Q: What does rev-vdW-DF2 give for substitutional Mn at a site 4.4 Å below the W(110) surface (remark: this method missed its lab check on pure metals)?
A: The substitutional incorporation energy of an isolated Mn atom, with the displaced W placed in solid W is -3.30 eV.

Q: What does rev-vdW-DF2 give for a single C_Al defect in the first atomic layer of RuAl(110) (Al/Ru termination) (relaxed C position: off-site) (remark: this method missed its lab check on pure metals)?
A: The ΔE_sub for C replacing Al, with μ(C) = E(CH4, gas) − 2 E(H2, gas) and μ(Al) = E(solid Al) per atom is 3.65 eV and the segregation energy relative to the equivalent site 4.2 Å below the surface (negative if this site is favored) is -1.09 eV.

Q: What does BEEF-vdW on rescaled rev-vdW-DF2 geometries give for O in place of one Cu atom in the top plane of the Cu(100) surface (O relaxes off the site) (remark: the same calculation in rev-vdW-DF2 missed its lab check on pure metals)?
A: The substitution energy ΔE_sub (O reservoir: H2O gas minus H2, Cu reservoir: solid Cu) is 0.94 eV and the segregation energy relative to the equivalent site 5.4 Å below the surface (negative if this site is favored) is -1.63 eV.

Q: What does RPBE on rescaled rev-vdW-DF2 geometries give for substitutional Cl at a site 4.0 Å below the Rh(110) surface (remark: the same calculation in rev-vdW-DF2 missed its lab check on pure metals)?
A: The Cl_Rh defect formation energy with chemical potentials fixed by gas-phase HCl minus ½ H2 for Cl and the elemental solid for Rh is 3.83 eV and the segregation energy relative to the equivalent site 5.2 Å below the surface (negative if this site is favored) is -0.01 eV.

Task: estimate the r2SCAN+rVV10 on rescaled rev-vdW-DF2 geometries result for one Mo atom filling a single Ta vacancy 4.0 Å beneath the Al-terminated (110) facet of Al3Ta (remark: the same calculation in rev-vdW-DF2 missed its lab check on pure metals).
Answer: ΔE_sub (Mo from Mo(s), Ta to Ta(s)) 0.00 eV

Q: What does RPBE on rescaled rev-vdW-DF2 geometries give for W in place of one Ta atom 4.2 Å below the Si-terminated TaSi2(10-12) surface (remark: the same calculation in rev-vdW-DF2 missed its lab check on pure metals)?
A: The ΔE_sub (W from W(s), Ta to Ta(s)) is 0.58 eV.

Q: What does RPBE on rescaled rev-vdW-DF2 geometries give for Sb in place of one Al atom 4.2 Å below the Al/Ni-terminated NiAl(110) surface (remark: the same calculation in rev-vdW-DF2 missed its lab check on pure metals)?
A: The ΔE_sub (Sb from SbH3(g) − 3/2 H2(g), Al to Al(s)) is 1.07 eV.

Task: estimate the rev-vdW-DF2 result for Nb substituting for one Si atom at a depth of 3.0 Å in Si-terminated NiSi2(111) (remark: this method missed its lab check on pure metals).
Answer: ΔE_sub (Nb from Nb(s), Si to Si(s)) 0.43 eV and segregation energy relative to the equivalent site 4.6 Å below the surface (negative if this site is favored) -0.20 eV

Task: estimate the BEEF-vdW on rescaled rev-vdW-DF2 geometries result for Al-terminated γ-TiAl(110) with one Al atom replaced by Cu at a depth of 2.7 Å (hkl relative to the axes of the 4-atom unit cell) (remark: the same calculation in rev-vdW-DF2 missed its lab check on pure metals).
Answer: ΔE_sub (Cu from Cu(s), Al to Al(s)) 0.69 eV and segregation energy relative to the equivalent site 5.5 Å below the surface (negative if this site is favored) -0.05 eV

Task: estimate the BEEF-vdW on rescaled rev-vdW-DF2 geometries result for one As atom in Ti(0001) (substitutional site, top surface layer) (remark: the same calculation in rev-vdW-DF2 missed its lab check on pure metals; magnetic, but relaxed without spin).
Answer: ΔE_sub (As from AsH3(g) − 3/2 H2(g), Ti to Ti(s)) -3.51 eV and segregation energy relative to the equivalent site 4.5 Å below the surface (negative if this site is favored) -1.13 eV

Q: What does r2SCAN+rVV10 on rescaled rev-vdW-DF2 geometries give for one Hf atom in Ir(111) (substitutional site, top surface layer) (remark: the same calculation in rev-vdW-DF2 missed its lab check on pure metals)?
A: The ΔE_sub (Hf from Hf(s), Ir to Ir(s)) is -3.05 eV and the segregation energy relative to the equivalent site 4.4 Å below the surface (negative if this site is favored) is -0.36 eV.

Q: What does rev-vdW-DF2 give for Cu in place of one Si atom 2.7 Å below the Si-terminated hexagonal MoSi2(10-11) surface (remark: this method missed its lab check on pure metals)?
A: The ΔE_sub (Cu from Cu(s), Si to Si(s)) is 0.98 eV and the segregation energy relative to the equivalent site 4.5 Å below the surface (negative if this site is favored) is -0.11 eV.